GGA-PBEsol predicts that SnZrCl6 (space group No. 148) (-0.8% [0001] uniaxial strain) has an energy relative to the unstrained cell of 0.119 meV/atom and a uniaxial stress, positive in tension of -0.175 GPa.
PET-OMat-S (machine-learned potential) predicts that Y3As2Bi (space group P-3m1) (+1.6% biaxial strain in the (0001) plane, other dimensions held) has an energy relative to the unstrained cell of 6.051 meV/atom and a mean in-plane stress, positive in tension of 2.192 GPa.
GGA-PBEsol predicts that Sr2HfO4 (space group Pbam) (+3% biaxial strain in the (001) plane, other dimensions held) has an energy relative to the unstrained cell of 21.21 meV/atom and a mean in-plane stress, positive in tension of 7.192 GPa.
PET-OMat-S (machine-learned potential) predicts that HgZnTe2 (space group No. 115) (biaxially strained by -1.5% in the (001) plane) has an energy relative to the unstrained cell of 2.086 meV/atom and a mean in-plane stress, positive in tension of -0.686 GPa.
LDA gives indium monophosphide (biaxially strained by -2.25% in the (110) plane) an energy relative to the unstrained cell of 10.75 meV/atom and a mean in-plane stress, positive in tension of -3.089 GPa.
r²SCAN gives magnesium aluminium oxide spinel (space group No. 227) (+2.4% [111] uniaxial strain) an energy relative to the unstrained cell of 6.150 meV/atom and a uniaxial stress, positive in tension of 8.709 GPa.
BLYP+U gives aluminum orthovanadate (space group No. 216) (+2% biaxial strain parallel to (001), zero out-of-plane strain) an energy relative to the unstrained cell of 10.13 meV/atom and a mean in-plane stress, positive in tension of 3.593 GPa.
SevenNet-l3i5+D3(BJ) (machine-learned potential) predicts that SrNbNO2 (space group No. 108) (+0.5% [110] uniaxial strain) has an energy relative to the unstrained cell of 0.222 meV/atom and a uniaxial stress, positive in tension of 1.066 GPa.
GGA-PBEsol predicts that MgHg4STe4 (space group No. 44) (-2% [001] uniaxial strain) has an energy relative to the unstrained cell of 0.781 meV/atom and a uniaxial stress, positive in tension of -0.382 GPa.
GGA-PBEsol gives BaAgSeF (space group No. 129) (+3% [100] uniaxial strain) an energy relative to the unstrained cell of 4.256 meV/atom and a uniaxial stress, positive in tension of 2.114 GPa.
GGA-PBEsol gives Pb4CdSTe4 (space group R-3m) (+1% uniaxial strain along [1-100]) an energy relative to the unstrained cell of 0.446 meV/atom and a uniaxial stress, positive in tension of 0.470 GPa.
PET-OMAD-S (machine-learned potential) predicts that Ca2SSe (space group No. 166) (biaxially strained by -0.75% in the (0001) plane) has an energy relative to the unstrained cell of 0.847 meV/atom and a mean in-plane stress, positive in tension of -0.768 GPa.
PET-OMat-S (machine-learned potential) gives InGa3As2Sb2 (space group R3m) (+1.5% biaxial strain in the (11-20) plane) an energy relative to the unstrained cell of 3.652 meV/atom and a mean in-plane stress, positive in tension of 1.355 GPa.
r²SCAN predicts that Cs4Sn3PbSb4 (space group No. 156) (biaxially strained by -2.4% in the (10-10) plane) has an energy relative to the unstrained cell of 5.478 meV/atom and a mean in-plane stress, positive in tension of -0.877 GPa.
GGA-PBEsol gives BC8 elemental silicon (+1.2% [111] uniaxial strain) an energy relative to the unstrained cell of 1.261 meV/atom and a uniaxial stress, positive in tension of 1.891 GPa.
GGA-PBEsol predicts that 3R-YCuO2 (biaxially strained by +0.8% in the (0001) plane) has an energy relative to the unstrained cell of 1.016 meV/atom and a mean in-plane stress, positive in tension of 1.529 GPa.
HSE predicts that CaBi (space group P63/mmc) (-0.8% biaxial strain in the (0001) plane) (remark: doubtful) has an energy relative to the unstrained cell of 1.297 meV/atom.
PET-OMat-S (machine-learned potential) gives NaRuF6 (space group No. 148) (biaxially strained by -0.5% in the (0001) plane) (remark: doubtful: it relaxed to a cell whose proportions differ from the given one's by over 8%) an energy relative to the unstrained cell of -0.007 meV/atom and a mean in-plane stress, positive in tension of 0.003 GPa.
PET-OMAD-S (machine-learned potential) predicts that MgPt5 (space group No. 65) (-0.75% [100] uniaxial strain) has an energy relative to the unstrained cell of 0.424 meV/atom and a uniaxial stress, positive in tension of -1.202 GPa.
GGA-PBEsol predicts that AgInGeSe4 (space group No. 82) (+1.5% [001] uniaxial strain) has an energy relative to the unstrained cell of 0.544 meV/atom and a uniaxial stress, positive in tension of 0.464 GPa.
GGA-PBEsol predicts that Ag2O3 (space group Fdd2) (-2% biaxial strain in the (100) plane) has an energy relative to the unstrained cell of 5.242 meV/atom and a mean in-plane stress, positive in tension of -3.461 GPa.
SevenNet-0 (machine-learned potential) gives Ta3Pd2 (space group No. 139) (biaxially strained by +1% in the (001) plane) an energy relative to the unstrained cell of 1.284 meV/atom and a mean in-plane stress, positive in tension of 1.208 GPa.
HISS gives ε-Cu3Sn (space group No. 59) (biaxially strained by -3.6% in the (010) plane) (remark: doubtful) an energy relative to the unstrained cell of 16.81 meV/atom.
SevenNet-0 (machine-learned potential) predicts that Li2CdI4 (space group P-42m) (+2.4% biaxial strain in the (001) plane) has an energy relative to the unstrained cell of 1.198 meV/atom and a mean in-plane stress, positive in tension of 0.220 GPa.
PET-OMat-S (machine-learned potential) predicts that Ba2PbSnSe3S (space group No. 6) (-1% [001] uniaxial strain) has an energy relative to the unstrained cell of 0.230 meV/atom and a uniaxial stress, positive in tension of -0.170 GPa.
LDA predicts that TiSnO4 (space group I-4m2) (+4.5% biaxial strain in the (001) plane) has an energy relative to the unstrained cell of 37.20 meV/atom and a mean in-plane stress, positive in tension of 10.62 GPa.
GFN1-xTB (tight binding) predicts that B2NP (space group No. 115) (-2% [001] uniaxial strain) has an energy relative to the unstrained cell of 4.326 meV/atom and a uniaxial stress, positive in tension of -7.747 GPa.
r²SCAN predicts that brookite titanium(IV) oxide (space group No. 61) (+6.75% [100]/[001] shear strain) has an energy relative to the unstrained cell of 16.60 meV/atom and a shear stress of 7.317 GPa.
GGA-PBEsol predicts that RbKBr2F2 (space group Cmcm) (+3% biaxial strain in the (100) plane, other dimensions held) has an energy relative to the unstrained cell of 7.815 meV/atom and a mean in-plane stress, positive in tension of 1.514 GPa.
PET-OMAD-S (machine-learned potential) gives rhombohedral Al4C3 (space group R-3m) (-1.2% uniaxial strain along [11-20]) an energy relative to the unstrained cell of 1.292 meV/atom and a uniaxial stress, positive in tension of -3.049 GPa.
r2SCAN+D3(BJ) predicts that wurtzite cadmium(II) sulfide (+3% [0001] uniaxial strain) has an energy relative to the unstrained cell of 4.487 meV/atom and a uniaxial stress, positive in tension of 2.010 GPa.
rev-vdW-DF2 gives cubic antiperovskite Ca3SnO (biaxially strained by -0.75% in the (111) plane) an energy relative to the unstrained cell of 1.140 meV/atom and a mean in-plane stress, positive in tension of -1.099 GPa.